1. Li2ReI6 (space group P-31m): HSE06 (remark: not the ground state) magnetic moment 0.33 μB/atom
2. Ga$_{2}$Co$_{4}$NbTa (space group P4/mmm): BEEF-vdW magnetic moment 0.50 μB/atom
3. Al$_{2}$CoMn$_{2}$B$_{2}$ (space group Cmmm): LDA magnetic moment 0.14 μB/atom
4. Ni$_{2}$FeMn$_{2}$ (space group C2/m): PBEsol magnetic moment 0.66 μB/atom
5. NiCo$_{5}$Ir (space group Cm): r²SCAN magnetic moment 1.48 μB/atom
6. MnSeF (space group P3m1), nanosheet, 3 monolayers: r²SCAN magnetic moment 1.33 μB/atom
7. Pb$_{5}$Co$_{11}$ (space group Pm$\bar{3}$m): LDA magnetic moment 0.80 μB/atom
8. FeLaF$_{6}$ (space group Fm$\bar{3}$m), (001) facet, 8.5 Å thick layer: HSE12 magnetic moment 0.62 μB/atom
9. LaFeSn3 (space group I4mm), (100) surface, 7.0 Å film: HSE06 magnetic moment 0.52 μB/atom
10. Co$_{2}$Rh (space group P4/nmm), (100) facet, 10.3 Å thick layer: LDA magnetic moment 1.14 μB/atom
11. Mn$_{3}$B$_{4}$ (space group Immm), (100) facet, 7.3 Å thick layer: r²SCAN magnetic moment 1.20 μB/atom
12. Co$_{5}$Mo (space group P$\bar{6}$2m): PBEsol magnetic moment 0.62 μB/atom
13. CoSe$_{2}$, (001) surface slab, t ≈ 10 Å, outermost Se atoms replaced with S: MS-B86bl magnetic moment 0.09 μB/atom
14. NiCoAs (space group Pnma), (010) facet, 3.5 Å thick layer: r2SCAN+rVV10 magnetic moment 0.64 μB/atom
15. RhCoF$_{6}$ (space group R$\bar{3}$), (11$\bar{2}$0) facet, 5.0 Å thick layer: r²SCAN magnetic moment 0.50 μB/atom
16. sodium holmium chloride Na3HoCl6 (space group P2_1/c), (010) surface, 3.6 Å thick: HSE03 magnetic moment 0.40 μB/atom
17. W$_{3}$Cr$_{3}$B$_{8}$ (space group P$\bar{1}$): r²SCAN magnetic moment 0.41 μB/atom
18. FeSmO$_{3}$ (space group Pnma), (100) facet, 10.6 Å thick layer: PBEsol (remark: doubtful: the cells may differ in a second way, such as a distortion that only some of them made, so their differences needn't come from the stated change) magnetic moment 1.18 μB/atom
19. PtFe$_{4}$ (space group I4/m): r²SCAN magnetic moment 2.38 μB/atom
20. Co$_{8}$Si (space group I4/mmm): AM05 magnetic moment 1.24 μB/atom
21. BiUTe (space group P4/nmm), (100) facet, 4.3 Å thick layer: vdW-DF2 magnetic moment 0.97 μB/atom
22. FeMn$_{4}$Ti$_{5}$ (space group P4/mmm), (101) facet, 5.8 Å thick layer: r²SCAN (remark: doubtful) magnetic moment 0.74 μB/atom
23. Y4ScSb5, (100) film, about 14 Å thick ({310} on the underlying cubic axes), with Dy for the outermost Y: PBEsol magnetic moment 0.31 μB/atom
24. NiY$_{2}$F$_{8}$ (space group C2/m), (110) facet, 11.0 Å thick layer: LDA magnetic moment 0.18 μB/atom
25. AgMnBr3 (space group C2/m): r²SCAN magnetic moment 1.00 μB/atom
26. Ni$_{2}$Co$_{2}$Ru (space group C2/m), (100) facet, 3.6 Å thick layer: AM05 magnetic moment 0.97 μB/atom
27. PdPt$_{2}$Fe$_{3}$ (space group P4/mmm): rev-vdW-DF2 magnetic moment 1.60 μB/atom
28. half-Heusler BiPdGd, (110) facet, 4.7 Å thick layer: PBEsol+SOC magnetic moment 2.31 μB/atom
29. holmium manganese silicide HoMn2Si2 (space group I4/mmm), (100) surface, 3.8 Å thick: r²SCAN (remark: doubtful: the cell isn't fully relaxed) magnetic moment 2.33 μB/atom
30. ThCr2Si2-type Ir2TbSi2, (1 0 0) face, 8.1 Å thick: HSE06 magnetic moment 1.26 μB/atom
31. Co$_{6}$TiSi$_{6}$ (space group P6/mmm): HSE03 magnetic moment 0.09 μB/atom
32. Ni$_{8}$Sb (space group I4/mmm), (110) facet, 10.6 Å thick layer: vdW-DF-C09 magnetic moment 0.24 μB/atom